[transition-state theory on r2SCAN+rVV10 (no better than guessing on published processes)] TiN(111), with a full layer of O in the places of the next N, and H on one O in three versus amorphous SiO2 with 4.1 OH per nm², initial uptake of Hf(NO3)4 with no inhibitor, precursor at 10 Pa (remark: this method missed its lab check on sticking probabilities; first steps on ideal surfaces, not a film's selectivity; one patch of a glass that a learned potential made; the slab has a lower form; this approach missed its lab check on selectivity; uptake on oxidised TiN is rough): log10 of the uptake rate on oxidised TiN over that on SiO2 (350 °C) = 1.3